crystal, symmetry, functional, mean electron mass [electron masses]
BaGaUO5, C2/c, r²SCAN+U, 4.00
Al2Te5, I4/m, r²SCAN+rVV10, 0.64
BaZn2V2O8, P-3, r²SCAN, 7.50
Pb3Zn3WO6(PO4)2, P321, r²SCAN, 2.50
Ba3ZrS5, I4/mcm, r²SCAN+rVV10, 1.30
sodium europium molybdate, I-4, r²SCAN, 42.00
K2Cr2NpS6, C2/m, r²SCAN, 1.40
RbMnAs, P4/nmm, r²SCAN+rVV10, 0.31
Cs3Y2NpS6, C2/m, r²SCAN+rVV10, 0.49
C8H10Cl2O2Ru, P-1, r²SCAN+rVV10, 4.40
lithium yttrium polyphosphate, C2/c, r²SCAN, 0.55
Ce2ThS5, Pnma, r²SCAN, 1.60